ordered In0.125Al0.875As [Pmm2, No. 25], neutral arsenic vacancy (V_As) (site 5 of 6), 32-atom simulation cell, with respect to the elemental phases by MACE-MPA-0 (machine-learned potential) → defect formation enthalpy ΔHf 3.56 eV
Pt-Al compound Pt2Al, slab model of the (100) surface, film thickness ~11 Å by GGA-PBEsol → DOS within ~0.2 eV of EF 0.406 states/eV per atom
RbKBrI [P4/mmm, No. 123], (110) surface, d_slab = 3.5 Å by DFT-LDA → CBM depth below vacuum 1.92 eV
CdZn3O4 [P21], As substituting for O (site 1 of 4), 1 in 16 by r2SCAN meta-GGA → cell parameter a 5.990 angstrom, cell length b 5.375 angstrom, c-axis lattice parameter 6.754 angstrom, doped-site bond distance d_avg, averaged over the 4 nearest neighbours 2.430 angstrom, volume change per atom 2.238 %
NaPdO6I [P312, No. 149] by GGA-PBEsol → formation energy from the elements -0.74 eV per atom
V-Co-Ni compound VCo3Ni3 [P6_3/m, No. 176] by PBEsol+DMFT → theoretical band-gap energy 0.00 eV
delafossite CuGaO2 [R-3m], Ru substituting for Ga, 25% Ru by LDA+U → total magnetic moment per cell 1 Bohr magnetons, largest local spin magnetic moment μ_spin 0.776 Bohr magnetons
Hf3TiIn [Cmcm], Ta substituting for Hf (site 2 of 3), 16.7% Ta by TM → DOS within ~0.4 eV of EF 0.965 states/eV per atom